First-principles data

1. bare monoclinic ZrO2(-111), F atom (bonded to 2 Zr of the surface) of reacted hexafluorobutadiene (split into C4F4 (on O and Zr) and 2 × F (on Zr)), coverage 0.75 per nm²: r²SCAN+rVV10 (remark: other products may be lower) minimum F–Zr bond distance to the substrate 2.10 Å, longest F–Zr bond length to the surface 2.46 Å, z − z(top heavy atom of the adsorbate-free surface) 0.2 Å